First-principles data

Task: estimate the r2SCAN result for F on O's site next to Sc on Hf's site in HfO2 [Pca21].
Answer: metastable acceptor ionization energy (0/-1) 4.93 eV and metastable (-1/-2) charge transition level above the VBM 4.72 eV